Sc3Se4 in Pm-3m, cubic was studied in r2SCAN, where its V/N equals 22.5 A^3/atom.
ordered Cd0.5Zn1.5Ni2PdPtO8 in Pmm2, orthorhombic was studied in r2SCAN+U, where its ΔH_f equals -1.14 eV/atom.
ordered Ge1.5Si0.5Te3 in P1, triclinic was studied in strained cells' levels (r2SCAN, without spin-orbit coupling), where its CBM deformation potential E_def equals 0.9 eV.
Within r2SCAN, ZnSc6S4 in Cmcm is found to have a principal plasma energy ratio ħω_p,mid/ħω_p,max of 0.91, a fraction of incident solar radiation absorbed by a flat surface of 45 %, a luminous transmittance in daylight (10 nm film) of 47 %, a localised surface plasmon Q factor (−ε_1/ε_2) for 633 nm light of 0.56, a reflectivity R(λ = 633 nm) of 58 % and a reflectance difference between polarizations at 633 nm of 10 points.